When an O atom (bonded to 2 In and 1 Zn; 2.68 Å from the defect) at an O vacancy (charge 0; the missing O was bonded to 2 In and 1 Ga; nearest metals In at 1.5 Å, Ga at 1.7 Å, Zn at 2.5 Å, In at 2.7 Å and Ga at 3.0 Å) in underdense amorphous InGaZnO4 of density 4.75 g/cm³ is calculated with r²SCAN (remark: not checked against measurements; a learned potential made the glass; includes a lasting rearrangement of the glass; with the core hole its sign may differ), the O 1s binding energy shift in the initial-state approximation, relative to the O mean in the pristine film is -0.44 eV and the initial-state O 1s core-level shift (CLS) from the same atom's binding energy in the pristine structure is 0.13 eV.